- W2MoReSe8 (space group Imm2), +3% biaxial strain in the (010) plane: rev-vdW-DF2 volume 21.3 Å³/atom
- TiNb₃W₃Al (space group R3), uniaxially strained by -0.75% along [112̄0]: DFT-PBEsol volume 16.3 Å³/atom
- As4S3Te3 (space group Cm): rev-vdW-DF2 hole mass (harmonic mean over directions) 0.296 m_e
- MnPtCo3Ni3 (space group Amm2), +1.5% biaxial strain in the (010) plane: BEEF-vdW theoretical band gap 0.00 eV
- ScCu₂O₄ (space group I4₁/a): PBEsol+DMFT largest lasting moment of a d shell in the paramagnet 0.332 μB, largest instantaneous moment of a d shell 0.861 μB, mass enhancement of the quasiparticles 2.039
- TiRh2B4 (space group Immm): DFT-PBEsol theoretical band gap 0.00 eV
- PtAgCuAl5 (space group P3m1): DFT-r2SCAN density 6.628 g/cm³, mean distance to the nearest neighbour 2.543 Å, lattice constant a 4.298 Å, lattice constant c 7.853 Å, mean distance from the Pt site to its 11 nearest neighbours 2.695 Å
- SrBi₂O₆ (space group P3̄1m), ε = +3% along [112̄0], all other strain components zero: GW (G0W0@r2SCAN) theoretical smallest direct gap 2.808 eV, median energy of the optical transitions 8.591 eV
- ZnTiO3 (space group Pnma), on the lattice of CdTiO3: DFT-r2SCAN (remark: doubtful) mean electron effective mass 1.09 m_e
- Ta2TiVO8 (space group Cmmm): DFT-PBEsol volume 11.0 Å³/atom
- Fe₆Pt₅Ni (space group Immm), (100) biaxial strain, ε = +2%: BEEF-vdW net magnetic moment 1.61 μB/atom
- FeNiLi₂ (space group P4mm): PET-OMat-S (machine-learned potential) formation energy 0.10 eV/atom
- Ba2PdS (space group R-3m): DFT-HSE06 bulk modulus 35 GPa
- La₂Pd₆In (space group P3̄m1): DFT-r2SCAN lowest optical phonon at the zone centre (negative if imaginary) 74.46 cm⁻¹
- Ga2Si2O7 (space group C2/m), -3.6% uniaxial strain along [001]: DFT-PBEsol volume 10.3 Å³/atom
- Zr₂SnS₂Se₄ (space group P3m1): vdW-DF2 (remark: doubtful: it includes the strain energy of another functional's geometry) formation energy -1.11 eV/atom
- Cu₃Ag (space group I4/mmm), lattice parameters set to Cu₃In values: PBEsol+SOC density of states within about 0.2 eV of the Fermi level 0.323 states/eV per atom
- ordered Mg₀.₂₅Hg₀.₇₅Se (space group C2/m): DFT-HSE06 lattice constant a 13.90 Å, lattice constant b 4.073 Å, lattice constant c 7.086 Å, density 7.913 g/cm³, mean distance to the nearest neighbour 2.606 Å, β of the conventional cell 99.74 °
- CoPt5 (space group C2/m): DFT-PBEsol theoretical band gap 0.00 eV
- Cu₃Sc₃SiSe₈ (space group P4̄): MGGAC mean electron effective mass 0.96 m_e
- O1-NiO2 (space group P-3m1), started as C2/m: DFT-HSE06 theoretical band gap 2.30 eV
- rock-salt GaTe (space group Fm-3m), at 6 GPa: v2-sregTM density of states within about 0.2 eV of the Fermi level 0.365 states/eV per atom, mean Fermi velocity 12.18 10⁵ m/s
- ordered Cd₀.₈₇₅Hg₀.₁₂₅S₀.₈₇₅Se₀.₁₂₅ (space group R3m), uniaxially strained by +2% along [0001]: DFT-HSE06 theoretical smallest direct gap 1.031 eV
- Co₂ZrSi₂ (space group I4/mmm), uniaxially strained by -3% along [100]: DFT-PBEsol volume 13.0 Å³/atom